## otherwise H-covered Si(001)-2×1, with its top two layers of Ge, reaction Cl* + H* → HCl(g) (recombinative desorption) at neighbouring atoms of two dimers in one row (Ge-Cl and Ge-H), 2.36 nm² cell
transition-state theory on r²SCAN+rVV10 results
remark: this method missed its lab check on barriers; the products lie above the transition state; the saddle may be that of another motion
log10(k/s⁻¹) at 400 °C: -1.1
log10(k/s⁻¹) at 600 °C: 2.5
log10(k/s⁻¹) at 800 °C: 4.7
log10(k/s⁻¹) at 1000 °C: 6.3

## α-cristobalite SiO₂(101) with single silanols (one OH per surface Si) at 4.9 per nm², reaction Sn-O-H* + Hf(NMe2)4 → Sn-O-Hf(NMe2)3* + HNMe2 (next cycle's ligand exchange; following O-H* + SnCl4 → O-SnCl3* + HCl and then O-SnCl3* + H2O → O-SnCl2(OH)* + HCl and then O-SnCl2(OH)* + H2O → O-SnCl(OH)2* + HCl and then O-SnCl(OH)2* + H2O → O-Sn(OH)3* + HCl; the grafted Sn is bonded to one O and one OH of the surface), 1.63 nm² cell
transition-state theory on ωB97M-V//r²SCAN+rVV10 results
remark: r2SCAN+rVV10 missed its lab check on barriers; a lower path may exist; other bonds change too; the products lie above the transition state
log k (base 10, s⁻¹) referenced to the adsorbed state, T = 100 °C: 8.3
log k (base 10, s⁻¹) referenced to the adsorbed state, T = 200 °C: 9.3
log k (base 10, s⁻¹) referenced to the adsorbed state, T = 300 °C: 9.9
log k (base 10, s⁻¹) referenced to the adsorbed state, T = 400 °C: 10.3

## hydrogen-passivated silicon (001) 2×1 surface at +3.0% strain parallel to the surface, reaction H* + H* → H2(g) (recombinative desorption) at the two atoms of one dimer (Si-H and Si-H), 2.51 nm² cell
transition-state theory on rev-vdW-DF2//r²SCAN+rVV10 results
remark: r2SCAN+rVV10 missed its lab check on barriers
log10(k/s⁻¹) at 400 °C: -4.8
log10(k/s⁻¹) at 600 °C: -0.6
log10(k/s⁻¹) at 800 °C: 2.0
log10(k/s⁻¹) at 1000 °C: 3.9